We ran r2SCAN+rVV10 on rhombohedral FeAgRb2Cl6 (space group #166) and found that its enthalpy of formation is -1.57 eV atom⁻¹.

When Rb3PbSb3 (space group Cm) is calculated with r2SCAN+rVV10, the magnetic moment per atom is 0.00 μB per atom.

When orthorhombic CoMnP (space group #62) is calculated with DFT (PBE), the PBE magnetocrystalline anisotropy field is 0.6 T, the magnetic hardness parameter κ (PBE) is 0.54, the theoretical maximum magnetic energy product from PBE is 211 kJ/m³ and the magnetic polarisation J (μ_0M) from DFT-PBE is 1.03 T.

When LiSr2Mg (space group Fm-3m) is calculated with r2SCAN meta-GGA, the volume is 37.8 Å3/atom.

We ran r2SCAN+rVV10 on monoclinic CaBaCl4 (space group #14) and found that its calculated minimum direct band gap is 6.09 eV.

When monoclinic HgLu2F8 (space group #8) is calculated with the Bethe-Salpeter equation (on r2SCAN's bands), the S_1 exciton binding energy (BSE) is 1.196 eV, the energy spacing from the lowest singlet exciton (S_1) to the first nondark one is 0.000 meV and the ΔE_ST is 843.1 meV.

We ran DFT (PBEsol) on orthorhombic PaN2 (space group #70) and found that its volume is 13.1 Å3/atom.

When orthorhombic In3IrMgLa (space group #63) is calculated with r2SCAN meta-GGA, the volume is 23.8 Å3/atom.

When tetragonal LuLiO2 (space group #141) is calculated with r2SCAN+D3, the ρ is 7.63 g cm⁻³ and the energy above the convex hull of competing phases is 8 meV per atom.

When monoclinic FeCuAgF6 (space group #5) is calculated with r2SCAN meta-GGA, the enthalpy of formation is -2.00 eV atom⁻¹.

When VTcCl6 (space group P1) is calculated with r2SCAN+rVV10, the magnetic moment per atom is 0.00 μB per atom.

When hexagonal NiCs3S3 (space group #176) is calculated with r2SCAN meta-GGA, the ρ is 3.22 g cm⁻³, the energy above the convex hull of competing phases is 108 meV per atom and the cohesive energy per atom is 3.18 eV atom⁻¹.

When orthorhombic Mg3Cs2S4 (space group #21) is calculated with HSE06 hybrid DFT, the calculated minimum direct band gap is 4.32 eV, the ρ is 3.04 g cm⁻³ and the energy above the convex hull of competing phases is 44 meV per atom.

When cubic AgSbS2 (space group #227) is calculated with r2SCAN meta-GGA, the ρ is 5.72 g cm⁻³, the energy above the convex hull of competing phases is 70 meV per atom and the cohesive energy per atom is 3.02 eV atom⁻¹. As measured, AgSbS2 (miargyrite, C2/c) has a density of 5.29 g/cm³ (calculated from X-ray cell).

When tetragonal PCl5 (space group #85) is calculated with r2SCAN+D4, the enthalpy of formation is -0.80 eV atom⁻¹. Measurements on it find a formation enthalpy of -443.5 kJ/mol (298 K).

We ran PBE linear response, mean field on trigonal Ga3NiMn (space group #156) (transition: Curie) and found that its mean-field Curie temperature from linear-response theory is 653 K.